{"formula": "product complex of the gas-phase silylation Cu(iPr-amd) + SiH4 → Cu(SiH3) + HiPr-amd", "case": "singlet; HiPr-amd: N,N'-diisopropylacetamidine, iPr-amd: N,N'-diisopropylacetamidinate", "xc": "PW6B95-D3(BJ)//ωB97X-D3(BJ)", "remark": "not checked against measurements", "relative enthalpy ΔH at 298 K (isolated reactants taken as zero) [kJ/mol]": -153.2}
{"formula": "amorphous TiO2 with 4.1 OH per nm²", "case": "reaction O-[C3H9Si]* + MoO2Cl2 → O-MoOCl2(O[C3H9Si])* at a full inhibitor layer of (dimethylamino)trimethylsilane (bound by SiMe3(NMe2) + H* → SiC3H9* + C2H7N; 3.4 per nm²), 1.46 nm² cell, gas at 10 Pa", "xc": "transition-state theory on HSE06-D3(BJ)//r2SCAN+rVV10", "remark": "not checked against measurements; one patch of a glass that a learned potential made; the product can fall back, so it assumes a further step that takes 1 s; with estimated vibrations", "log10 of the net rate per site in s⁻¹ at 250 °C, for this reaction in the absence of competing ones": -8.8, "log10 of the net rate per site in s⁻¹ at 400 °C, for this reaction in the absence of competing ones": -9.5, "log10 of the net rate per site in s⁻¹ at 550 °C, for this reaction in the absence of competing ones": -10.3}